DFT results

CN2O4Pr2Si (space group P-1, No. 2), at 300 K
functional: DFT-r2SCAN
phonon frequency below which 50% of the heat is carried for a grain size of 100 nm: 66 cm^-1
phonon frequency below which 90% of the heat is carried for a grain size of 100 nm: 270 cm^-1

Ag2GeO3 (space group P212121), Ag 3d5/2 core level
functional: DFT-HSE06
core-level binding energy referenced to the VBM: 364.53 eV